DFT results

Q: What does r2SCAN+rVV10 on a learned potential's paths give for magnesium hopping between interstitial positions in SrMg$_2$Bi$_2$ [P$\bar{3}$m1, trigonal] (ion charge: 2, path: the easiest that leads in all three directions)?
A: The activation energy for migration in all three dimensions is 2.16 eV.

Task: estimate the r2SCAN result for a (103) slab of ScNi$_2$Si$_2$ [I4/mmm, tetragonal] (Ni-terminated, with Si beneath).
Answer: vacuum work function 4.4 eV